{"formula": "amorphous InGaZnO4", "case": "O atom (bonded to 1 Ga and 3 Zn; 2.74 Å from the defect) at an O vacancy (charge +2; the missing O was bonded to 1 In, 1 Ga and 1 Zn; nearest metals In at 2.1 Å, Zn at 2.2 Å, Ga at 2.4 Å, Zn at 2.9 Å and Zn at 3.0 Å)", "xc": "LAK on r2SCAN geometries", "remark": "such values missed their lab check; a learned potential made the glass", "C_Q (e²qQ/h) of ¹⁷O [MHz]": -3.04}